r2SCAN gives CoAsS in P213 a density ρ of 6.423 g/cm^3, an average nearest-neighbor distance of 2.286 Å, a lattice constant a of 5.557 Å and a minimum distance from Co to any other atom of 2.284 Å. As measured, it has a density of 6330 kg/m³ (cobaltite) and a = 5.61 Å (cobaltite). PBEsol gives FeCo₅Al₂ in #139 a density ρ of 7.593 g/cm^3, an average nearest-neighbor distance of 2.418 Å, a lattice constant a of 3.953 Å, a cell length c of 11.32 Å and an average nearest-neighbor distance at the 8-coordinate Al site of 2.457 Å. PBEsol predicts that CrAgNi₂ in #22 has a density ρ of 9.202 g/cm^3, an average nearest-neighbor distance of 2.570 Å, a lattice constant a of 5.140 Å, a length of lattice vector b of 5.148 Å, a cell length c of 7.563 Å and an average nearest-neighbor distance at the 12-coordinate Ag site of 2.606 Å. r2SCAN predicts that ordered TiCoSi₀.₅Ge₀.₅ in #6 (Pm order with 58% unlike pairs) has a density ρ of 6.599 g/cm^3, an average nearest-neighbor distance of 2.391 Å, a lattice constant a of 6.152 Å, a length of lattice vector b of 3.735 Å, a cell length c of 13.77 Å and a β (conventional cell) of 90.01 °. r2SCAN gives In₅AlP₃Sb₃ in #156 a density ρ of 5.004 g/cm^3, an average nearest-neighbor distance of 2.612 Å, a lattice constant a of 4.348 Å, a cell length c of 21.47 Å and an average nearest-neighbor distance at the 4-coordinate Al site of 2.527 Å. r2SCAN gives AuSnSb in #156 a density ρ of 9.682 g/cm^3, an average nearest-neighbor distance of 2.784 Å, a lattice constant a of 4.131 Å, a cell length c of 5.076 Å and a minimum distance from Au to any other atom of 2.775 Å. rev-vdW-DF2 gives Sn2S3Se in C2/m a density ρ of 4.687 g/cm^3, an average nearest-neighbor distance of 2.606 Å, a lattice constant a of 16.14 Å, a length of lattice vector b of 3.731 Å, a cell length c of 12.36 Å and a β (conventional cell) of 128.2 °. r2SCAN gives V6RhGa in Pm-3 (-1.5% biaxial strain in the (110) plane) a density ρ of 7.527 g/cm^3, an average nearest-neighbor distance of 2.411 Å, a shortest center-to-vertex distance in the Ga coordination polyhedron of 2.632 Å, a longest Ga bond length in the first coordination shell of 2.678 Å and an ε⊥ (normal to the (110) plane) of 1.373 %. r2SCAN gives Sc₆CSb in #148 a density ρ of 3.925 g/cm^3, an average nearest-neighbor distance of 2.347 Å, a lattice constant a of 8.730 Å, a cell length c of 7.759 Å and a mean distance between the Sc site and its first-shell neighbors of 2.226 Å. PBEsol gives Pb5Se4Te in P3m1 a density ρ of 6.765 g/cm^3, an average nearest-neighbor distance of 3.004 Å, a lattice constant a of 5.203 Å, a cell length c of 30.98 Å and an average nearest-neighbor distance at the 4-coordinate Pb site of 3.019 Å. r2SCAN predicts that ordered Mg₀.₅Cd₀.₅Cu₂P₂ in #12 has a density ρ of 5.329 g/cm^3, an average nearest-neighbor distance of 2.394 Å, a lattice constant a of 14.70 Å, a length of lattice vector b of 3.773 Å, a cell length c of 6.425 Å and a β (conventional cell) of 115.8 °. r2SCAN gives Ag₈In₂SnPbSb₄ in #65 a density ρ of 8.479 g/cm^3, an average nearest-neighbor distance of 2.920 Å, a lattice constant a of 6.356 Å, a length of lattice vector b of 11.87 Å, a cell length c of 9.891 Å and an average nearest-neighbor distance at the 6-coordinate Ag site of 2.949 Å. r2SCAN predicts that Nb₃Co₂PdSi₃ in #156 has a density ρ of 6.834 g/cm^3, an average nearest-neighbor distance of 2.453 Å, a lattice constant a of 3.916 Å, a cell length c of 10.75 Å and an average nearest-neighbor distance at the 8-coordinate Pd site of 2.572 Å. r2SCAN gives MnNiZn₆ in #225 (remark: not the ground state) a density ρ of 7.942 g/cm^3, an average nearest-neighbor distance of 2.654 Å, a lattice constant a of 7.507 Å and an average nearest-neighbor distance at the 12-coordinate Ni site of 2.654 Å. r2SCAN predicts that BiNiO3 in R-3c has a density ρ of 9.549 g/cm^3, an average nearest-neighbor distance of 2.019 Å, a lattice constant a of 5.445 Å, a cell length c of 12.83 Å and an average nearest-neighbor distance at the 9-coordinate Bi site of 2.569 Å. r2SCAN gives MgCd₆Se₅Te₂ in #160 a density ρ of 5.261 g/cm^3, an average nearest-neighbor distance of 2.673 Å, a lattice constant a of 4.417 Å, a cell length c of 75.58 Å and an average nearest-neighbor distance at the 4-coordinate Cd site of 2.705 Å. r2SCAN gives MnNi₆Sn in #123 a density ρ of 9.150 g/cm^3, an average nearest-neighbor distance of 2.519 Å, a lattice constant a of 3.646 Å, a cell length c of 7.177 Å and an average nearest-neighbor distance at the 12-coordinate Sn site of 2.605 Å. r2SCAN predicts that Pb₂CrWO₆ in #225 (+1.6% uniaxial strain along [110]) has a density ρ of 9.972 g/cm^3, an average nearest-neighbor distance of 2.129 Å, a shortest center-to-vertex distance in the O coordination polyhedron of 1.955 Å, a longest O bond length in the first coordination shell of 2.001 Å and an avg. transverse strain εT of -0.514 %. r2SCAN gives MgSnHfO₄ in #74 a density ρ of 6.588 g/cm^3, an average nearest-neighbor distance of 2.093 Å, a lattice constant a of 6.250 Å, a length of lattice vector b of 7.060 Å, a cell length c of 8.808 Å and an average nearest-neighbor distance at the 4-coordinate Sn site of 2.302 Å. HSE06+D3 predicts that Rn in #194 has a density ρ of 4.799 g/cm^3, an average nearest-neighbor distance of 4.766 Å, a lattice constant a of 4.766 Å, a cell length c of 7.811 Å and a minimum distance from Rn to any other atom of 4.766 Å. r2SCAN predicts that LaAg₂Al₂ in #139 has a density ρ of 6.320 g/cm^3, an average nearest-neighbor distance of 2.767 Å, a lattice constant a of 4.530 Å, a cell length c of 10.46 Å and an average nearest-neighbor distance at the 5-coordinate Al site of 2.616 Å. PBEsol gives CrPt₆Ga in #123 a density ρ of 18.43 g/cm^3, an average nearest-neighbor distance of 2.723 Å, a lattice constant a of 3.875 Å, a cell length c of 7.756 Å and an average nearest-neighbor distance at the 12-coordinate Ga site of 2.756 Å. r2SCAN+rVV10 gives SnWMoS₆ in #156 a density ρ of 5.563 g/cm^3, an average nearest-neighbor distance of 2.464 Å, a lattice constant a of 3.398 Å, a cell length c of 17.63 Å and an average nearest-neighbor distance at the 6-coordinate W site of 2.443 Å. r2SCAN predicts that Ga3Sc4BN8 in P3m1 has a density ρ of 4.301 g/cm^3, an average nearest-neighbor distance of 1.929 Å, a lattice constant a of 3.293 Å, a cell length c of 21.05 Å and an average nearest-neighbor distance at the 4-coordinate Sc site of 2.063 Å. HSE06 gives LiAg₂MoO₃F₃ in #146 a density ρ of 5.189 g/cm^3, an average nearest-neighbor distance of 1.977 Å, a lattice constant a of 5.381 Å, a cell length c of 16.22 Å and an average nearest-neighbor distance at the 6-coordinate Ag site of 2.485 Å. r2SCAN predicts that Zr₄Ir₃RhPt₄Zn₄ in #215 has a density ρ of 13.44 g/cm^3, an average nearest-neighbor distance of 2.753 Å, a lattice constant a of 6.364 Å and an average nearest-neighbor distance at the 8-coordinate Zr site of 2.756 Å. PBEsol predicts that S in P3221 has a density ρ of 2.144 g/cm^3, an average nearest-neighbor distance of 2.074 Å, a lattice constant a of 4.422 Å, a cell length c of 4.398 Å and an average nearest-neighbor distance at the 6-coordinate S site of 2.968 Å. In the lab, S (octahedral (orthorhombic), Fddd) shows a density of 2.07 g/cm³ (273 K). r2SCAN predicts that NbV4Ni in F-43m has a density ρ of 7.040 g/cm^3, an average nearest-neighbor distance of 2.582 Å, a lattice constant a of 6.947 Å and an average nearest-neighbor distance at the 16-coordinate Ni site of 2.914 Å. r2SCAN+D3(BJ) predicts that Nb₂GeSe₂ in #166 has a density ρ of 6.725 g/cm^3, an average nearest-neighbor distance of 2.588 Å, a lattice constant a of 3.625 Å, a cell length c of 27.11 Å and an average nearest-neighbor distance at the 6-coordinate Ge site of 2.554 Å. PBEsol gives MgO in I4/m a density ρ of 2.367 g/cm^3, an average nearest-neighbor distance of 1.931 Å, a lattice constant a of 8.103 Å, a cell length c of 3.445 Å and an average nearest-neighbor distance at the 4-coordinate Mg site of 1.979 Å. Measurements on MgO (periclase, Fm-3m) find a density of 3.6 g/cm³ (specific gravity). r2SCAN gives ZrVSi₂O₇ in #5 (spins alternating (110) planes) a density ρ of 4.001 g/cm^3 and an average nearest-neighbor distance of 1.711 Å. r2SCAN predicts that Cs4CdZnGe2 in C2/m has a density ρ of 4.405 g/cm^3, an average nearest-neighbor distance of 3.162 Å, a lattice constant a of 8.161 Å, a length of lattice vector b of 11.69 Å, a cell length c of 6.757 Å and a β (conventional cell) of 90.42 °.